Calculated properties

crystal  space group  case  method  remark  substitutional energy [eV]
delta-MoN  P63mc  In substituting for Mo (site 1 of 2), 1 in 16  r2SCAN  doubtful: it includes the strain energy of another functional's geometry  3.51
orthorhombic AsMg2Na2Sb  Pmma, #51  Se on the Sb site (Se_{Sb}), on 1 of 4 sublattice sites  RPBE  doubtful: it includes the strain energy of another functional's geometry  -0.34
D0a Ni3Ta  -  Ti on the Ta site (Ti_{Ta}), on 1 of 8 sublattice sites  PBE  -  -0.30
hexagonal MoS8W3  P-6m2, #187  P on the S site (P_{S}) (site 2 of 4), on 1 of 24 sublattice sites  r²SCAN+D3(BJ)  -  1.97